Calculated properties

With BEEF-vdW, we obtain for Ba4CuAuBi2 (P4/mmm) a formation energy of -0.77 eV atom⁻¹.
With SCAN+rVV10, we obtain for RaMgPH (P3m1) a formation energy of -0.88 eV atom⁻¹.
Calculations on K2LaReN4 (I-4) with r²SCAN yield a formation energy of -0.76 eV atom⁻¹.
With vdW-DF, we obtain for Y2ScIrAl3Sn2 (Amm2) (remark: doubtful: it includes the strain energy of another functional's geometry) a formation energy of -0.75 eV atom⁻¹.
Calculations on Hf6MoSi (Pm-3) with r²SCAN yield a formation energy of -0.02 eV atom⁻¹.
With GGA-PBEsol, we obtain for SrSnSe2 (Pmc21) a formation energy of -1.25 eV atom⁻¹.
With MACE-MPA-0 (machine-learned potential), we obtain for carbon dioxide (R-3c) (remark: doubtful: it includes the strain energy of another functional's geometry) a formation energy of -1.48 eV atom⁻¹.
With GGA-PBEsol, we obtain for Ca2CuWO6 (C2/m) a formation energy of -2.34 eV atom⁻¹.
With r²SCAN, we obtain for LuCu3P2 (P-3m1) a formation energy of -0.60 eV atom⁻¹.
Calculations on ordered ZnS0.25Te0.75 (P3m1) with GAM yield a formation energy of -0.35 eV atom⁻¹.
Calculations on Fe6SnGe (P4/mmm) with r²SCAN yield a formation energy of 0.01 eV atom⁻¹.
Calculations on ZrW2NbC4 (C2/m) with MACE-MPA-0 (machine-learned potential) yield a formation energy of -0.32 eV atom⁻¹.
With GGA-PBEsol, we obtain for Nb2Mn3Au (P6_3/mmc) a formation energy of -0.11 eV atom⁻¹.
With revTPSS, we obtain for B4NPSb2 (R3m) (remark: doubtful: it includes the strain energy of another functional's geometry) a formation energy of 0.49 eV atom⁻¹.
Calculations on ReSSe (P6_3mc) with SevenNet-l3i5 (machine-learned potential) (remark: doubtful: it includes the strain energy of another functional's geometry) yield a formation energy of -0.17 eV atom⁻¹.
With GGA-PBEsol, we obtain for Sc3VRu4 (R-3m) a formation energy of -0.47 eV atom⁻¹.
Calculations on ScMnAl (Imma) with r²SCAN (remark: doubtful: it includes the strain energy of another functional's geometry) yield a formation energy of -0.35 eV atom⁻¹.
With r²SCAN, we obtain for TiNbPt10 (C2/m) a formation energy of -0.59 eV atom⁻¹.
With LAK, we obtain for Ta4TiPt3 (Cmmm) (remark: doubtful: it includes the strain energy of another functional's geometry) a formation energy of -0.53 eV atom⁻¹.
With GGA-PBEsol, we obtain for MgGe3S2Se2 (R-3m) a formation energy of -0.53 eV atom⁻¹.
With HSE, we obtain for Ba2Ca2SbBiS (I4mm) a formation energy of -1.50 eV atom⁻¹.
With MACE-MPA-0 (machine-learned potential), we obtain for UCuSb (P63/mmc) a formation energy of -0.10 eV atom⁻¹.
Calculations on ZrTaNb (P3m1) with GGA-PBEsol yield a formation energy of 0.08 eV atom⁻¹.
Calculations on CdPb3SSe3 (Imm2) (Imm2 order with 50% unlike pairs) with GGA-PBEsol yield a formation energy of -0.49 eV atom⁻¹.
With DFT-LDA, we obtain for CuSi (P6_3/mmc) a formation energy of 0.41 eV atom⁻¹.
With HSE, we obtain for cesium hexafluoroiodate(V) (R-3m) (remark: doubtful: it includes the strain energy of another functional's geometry) a formation energy of -1.93 eV atom⁻¹.
With r²SCAN, we obtain for AuAg4NiSn2 (Amm2) (remark: doubtful: it includes the strain energy of another functional's geometry) a formation energy of 0.06 eV atom⁻¹.
Calculations on Ta2Os (P-3m1) with r²SCAN yield a formation energy of -0.21 eV atom⁻¹.
With r²SCAN, we obtain for CrCo2B4 (Immm) a formation energy of -0.31 eV atom⁻¹.
Calculations on TiVMo2N4 (P3m1) with PET-MAD-S 1.6 (machine-learned potential) yield a formation energy of -1.01 eV atom⁻¹.
Calculations on Al3PAs2 (P-3m1) with r²SCAN yield a formation energy of -0.30 eV atom⁻¹.
With PET-OMat-S (machine-learned potential), we obtain for Ti2VSn (P42/mmc) a formation energy of -0.20 eV atom⁻¹.